Simulation summary

| compound | symmetry | functional | remark | ε_∞ (isotropic average) | average lattice thermal conductivity at 300 K [W/(m K)] | directionally averaged lattice thermal conductivity at 300 K without isotope scattering [W/(m K)] | static refractive index n(0) averaged over directions |
|---|---|---|---|---|---|---|---|
| ordered Sc0.625In0.375N | No. 47 | DFT (PBEsol) | doubtful | 10.24 | 12.14 | 12.14 | 3.200 |